| Compound | System | Functional | Remark | Result |
|---|---|---|---|---|
| amorphous InGaZnO4 of low density (5.24 g/cm³) | In atom (bonded to 5 O; to 6 O without the defect; 3.57 Å from the defect) at interstitial H (charge -1; as a hydroxyl; nearest metals Ga at 2.4 Å, Zn at 2.5 Å, Ga at 2.6 Å, Zn at 2.6 Å and Zn at 3.0 Å) | LAK on r²SCAN geometries | such values missed their lab check, which had only other elements; a learned potential made the glass; metals trap two of the electrons, and in HSE06 such forms are almost never as stable as charge +1; includes a lasting rearrangement of the glass | C_Q (e²qQ/h) of ¹¹⁵In -243 MHz |
| amorphous mixed oxide of indium, gallium and zinc in the atomic proportions 10:1:1 | In atom (bonded to 5 O; 2.85 Å from the defect) at interstitial H (charge -1; as a hydroxyl; nearest metals In at 2.5 Å, In at 2.8 Å, In at 2.8 Å, Ga at 2.8 Å and Zn at 2.9 Å) | LAK on r²SCAN geometries | such values missed their lab check, which had only other elements; a learned potential made the glass; it may ionize in a larger cell; metals trap two of the electrons, and in HSE06 such forms are almost never as stable as charge +1; includes a lasting rearrangement of the glass | C_Q (e²qQ/h) of ¹¹⁵In 254 MHz |
| indium gallium oxide (amorphous, 3 In per 1 Ga) | In atom (bonded to 6 O; 3.60 Å from the defect) at an O vacancy holding one H (charge -1; as H on metal; the missing O was bonded to 4 In; nearest metals Ga at 1.6 Å, In at 2.2 Å, In at 2.3 Å, In at 2.6 Å and In at 3.7 Å) | r2SCAN | such values missed their lab check, which had only other elements; a learned potential made the glass; it may ionize in a larger cell; metals trap two of the electrons, and in HSE06 such forms are almost never as stable as charge +1 | C_Q (e²qQ/h) of ¹¹⁵In 206 MHz; ηQ 0.47 |
| amorphous mixed oxide of indium, gallium and zinc in the atomic proportions 2:1:1 | In atom (bonded to 5 O at 2.07 to 2.48 Å), pristine structure from quench run 6 | HSE06 on r²SCAN geometries | such values missed their lab check, which had only other elements; a learned potential made the glass; the sign means little, as η is near 1 | C_Q (e²qQ/h) of ¹¹⁵In 240 MHz |
| amorphous In2O3 | In atom (bonded to 6 O and 1 H; to 7 O without the defect; 2.03 Å from the defect) at interstitial H (charge -1; as H on metal; nearest metals In at 1.9 Å, In at 2.0 Å, In at 2.8 Å, In at 2.8 Å and In at 3.3 Å) | r2SCAN | such values missed their lab check, which had only other elements; a learned potential made the glass; usually not the lowest form at this charge | C_Q (e²qQ/h) of ¹¹⁵In -129 MHz; ηQ 0.48 |
| amorphous In-Ga-Zn oxide (In:Ga:Zn = 4:2:3) | In atom (bonded to 5 O; 3.90 Å from the defect) at interstitial H (charge -1; as H on metal; nearest metals In at 1.7 Å, In at 2.4 Å, In at 3.1 Å, Zn at 3.3 Å and Zn at 3.6 Å) | HSE06 on r²SCAN geometries | such values missed their lab check, which had only other elements; a learned potential made the glass; usually not the lowest form at this charge | C_Q (e²qQ/h) of ¹¹⁵In -229 MHz |
| amorphous mixed oxide of indium, gallium and zinc in the atomic proportions 5:1:3 | In atom (neighbours O at 2.04, 2.05, 2.05, 2.24 and 2.51 Å; nearest metal Ga at 3.22 Å; 2.28 Å from the defect) at an O vacancy (charge +2; the missing O was bonded to 3 In and 1 Zn; nearest metals In at 2.3 Å, In at 2.7 Å, Zn at 2.7 Å, In at 2.8 Å and In at 3.4 Å) | LAK on r²SCAN geometries | such values missed their lab check, which had only other elements; a learned potential made the glass; includes a lasting rearrangement of the glass | C_Q (e²qQ/h) of ¹¹⁵In 356 MHz; ηQ 0.60 |